DFT results

amorphous SiO2 with 4.1 OH per nm², reaction Ru(C6H6)(chd) → Ru(C6H6)* + chd (Ru(C6H6)(chd) = (benzene)(1,3-cyclohexadiene)ruthenium) at a full inhibitor layer of (dimethylamino)trimethylsilane (bound by SiMe3(NMe2) + H* → SiC3H9* + C2H7N; 2.8 per nm²), less one molecule per cell,, 1.45 nm² cell, gas at 10 Pa by transition-state theory on optB88-vdW//r2SCAN+rVV10 (remark: not checked against measurements; no saddle was found; one patch of a glass that a learned potential made; the products lie above the transition state; the slab has a lower form; with estimated vibrations) → log10 of the net rate per site in s⁻¹, ignoring competing reactions (150 °C) -28.7, log10 of the net rate per site in s⁻¹, ignoring competing reactions (250 °C) -22.4, log10 of the net rate per site in s⁻¹, ignoring competing reactions (350 °C) -18.2